DFT results

Zr2Co2Si (Cmmm) by r2SCAN => free-carrier plasma frequency 2.83 eV, root-mean-square Fermi velocity 2.46 ×10⁵ m/s, λ × ρ0 17.7 ×10⁻¹⁶ Ω m², lowest plasma frequency ωp 2.07 eV, ħω_p (max) 3.32 eV, ρλ product along the best axis 13.2 ×10⁻¹⁶ Ω m²
NiPtTe₂ (P3m1) by r2SCAN+rVV10 => free-carrier plasma frequency 4.78 eV, root-mean-square Fermi velocity 5.76 ×10⁵ m/s, λ × ρ0 12.8 ×10⁻¹⁶ Ω m², lowest plasma frequency ωp 3.28 eV, ħω_p (max) 5.37 eV, ρλ product along the best axis 10.4 ×10⁻¹⁶ Ω m²
plutonium (P6₃/mmc) by r2SCAN => free-carrier plasma frequency 2.16 eV, root-mean-square Fermi velocity 1.44 ×10⁵ m/s, λ × ρ0 17.5 ×10⁻¹⁶ Ω m², lowest plasma frequency ωp 1.92 eV, ħω_p (max) 2.58 eV, ρλ product along the best axis 13.4 ×10⁻¹⁶ Ω m²
Sr₂PdSb₂ (C2/m) by r2SCAN+rVV10 => free-carrier plasma frequency 1.85 eV, root-mean-square Fermi velocity 3.30 ×10⁵ m/s, λ × ρ0 61.7 ×10⁻¹⁶ Ω m², lowest plasma frequency ωp 1.38 eV, ħω_p (max) 2.16 eV, ρλ product along the best axis 40.4 ×10⁻¹⁶ Ω m²
Sr₂CaPt₄Sb₃ (P4̄m2) by r2SCAN => free-carrier plasma frequency 3.61 eV, root-mean-square Fermi velocity 5.12 ×10⁵ m/s, λ × ρ0 20.5 ×10⁻¹⁶ Ω m², lowest plasma frequency ωp 3.39 eV, ħω_p (max) 3.71 eV, ρλ product along the best axis 18.2 ×10⁻¹⁶ Ω m²
CeCdTl (P6₃/mmc) by r2SCAN => free-carrier plasma frequency 2.29 eV, root-mean-square Fermi velocity 3.18 ×10⁵ m/s, λ × ρ0 32.9 ×10⁻¹⁶ Ω m², lowest plasma frequency ωp 1.86 eV, ħω_p (max) 2.96 eV, ρλ product along the best axis 19.1 ×10⁻¹⁶ Ω m²
Rh₂PdPt₃ (P4/mmm) by r2SCAN => free-carrier plasma frequency 6.43 eV, root-mean-square Fermi velocity 4.15 ×10⁵ m/s, λ × ρ0 5.50 ×10⁻¹⁶ Ω m², lowest plasma frequency ωp 5.70 eV, ħω_p (max) 6.77 eV, ρλ product along the best axis 4.77 ×10⁻¹⁶ Ω m²
CaMn₃Ge₂ (P6₃/mmc) by r2SCAN => free-carrier plasma frequency 3.31 eV, root-mean-square Fermi velocity 3.95 ×10⁵ m/s, λ × ρ0 21.2 ×10⁻¹⁶ Ω m², lowest plasma frequency ωp 3.24 eV, ħω_p (max) 3.46 eV, ρλ product along the best axis 19.5 ×10⁻¹⁶ Ω m²
Ti₃VFe₈ (R3m) by r2SCAN => free-carrier plasma frequency 3.25 eV, root-mean-square Fermi velocity 2.33 ×10⁵ m/s, λ × ρ0 13.3 ×10⁻¹⁶ Ω m², lowest plasma frequency ωp 3.24 eV, ħω_p (max) 3.25 eV, ρλ product along the best axis 13.3 ×10⁻¹⁶ Ω m²
V₉Ir (C2/m) by r2SCAN => free-carrier plasma frequency 4.73 eV, root-mean-square Fermi velocity 3.15 ×10⁵ m/s, λ × ρ0 7.76 ×10⁻¹⁶ Ω m², lowest plasma frequency ωp 4.43 eV, ħω_p (max) 5.15 eV, ρλ product along the best axis 7.01 ×10⁻¹⁶ Ω m²
Ba₂Au₄Ge₃Sb (P4̄m2) by r2SCAN => free-carrier plasma frequency 4.12 eV, root-mean-square Fermi velocity 6.04 ×10⁵ m/s, λ × ρ0 19.1 ×10⁻¹⁶ Ω m², lowest plasma frequency ωp 2.77 eV, ħω_p (max) 4.65 eV, ρλ product along the best axis 15.0 ×10⁻¹⁶ Ω m²
TiTa₂W₃ (P4/mmm) by r2SCAN => free-carrier plasma frequency 7.19 eV, root-mean-square Fermi velocity 5.58 ×10⁵ m/s, λ × ρ0 5.79 ×10⁻¹⁶ Ω m², lowest plasma frequency ωp 6.46 eV, ħω_p (max) 7.52 eV, ρλ product along the best axis 5.18 ×10⁻¹⁶ Ω m²
ZnSc₂Te₄ spinel by r2SCAN+rVV10 => free-carrier plasma frequency 0.38 eV, root-mean-square Fermi velocity 2.20 ×10⁵ m/s, λ × ρ0 844 ×10⁻¹⁶ Ω m²
La3InGa3 (C2/m) by r2SCAN => free-carrier plasma frequency 1.63 eV, root-mean-square Fermi velocity 2.19 ×10⁵ m/s, λ × ρ0 47.0 ×10⁻¹⁶ Ω m², lowest plasma frequency ωp 1.33 eV, ħω_p (max) 1.82 eV, ρλ product along the best axis 38.5 ×10⁻¹⁶ Ω m²
Pd₆PtGa₂ (Fmmm) by r2SCAN => free-carrier plasma frequency 5.57 eV, root-mean-square Fermi velocity 6.37 ×10⁵ m/s, λ × ρ0 10.6 ×10⁻¹⁶ Ω m², lowest plasma frequency ωp 5.19 eV, ħω_p (max) 5.89 eV, ρλ product along the best axis 9.79 ×10⁻¹⁶ Ω m²
LaRh₃PtB (P6/mmm) by r2SCAN => free-carrier plasma frequency 3.74 eV, root-mean-square Fermi velocity 3.25 ×10⁵ m/s, λ × ρ0 12.7 ×10⁻¹⁶ Ω m², lowest plasma frequency ωp 3.01 eV, ħω_p (max) 4.89 eV, ρλ product along the best axis 7.65 ×10⁻¹⁶ Ω m²